First-principles data

PET-OMAD-S (machine-learned potential) run on Hf4Ti3N7 (hafnium titanium nitride) in C2/m, +1% uniaxial strain along [010] finished: energy relative to the unstrained cell = 1.171 meV/atom, uniaxial stress, positive in tension = 3.524 GPa
PW91 run on tetragonal BTO in P4mm, +1% biaxial strain in the (001) plane finished: energy relative to the unstrained cell = 2.166 meV/atom, mean in-plane stress, positive in tension = 2.761 GPa